DFT results

1. OZn, point defect Sb_Zn, charge state +2, 1 unpaired electron: HSE06 on-site force constant of Sb (softest direction) 24.7 eV/Å², on-site force constant of Sb (intermediate direction) 27.0 eV/Å², on-site force constant of Sb (stiffest direction) 27.0 eV/Å²